Simulation summary

r2SCAN meta-GGA predicts that GaAlPN [Pmm2] has a volume of 15.1 Å³ per atom. r2SCAN meta-GGA predicts that cubic TiNb2 [Fd-3m, No. 227] (remark: doubtful) has an electron-phonon coupling constant λ of 1.703 and an electrons' mean free path at 300 K of 0.715 nm.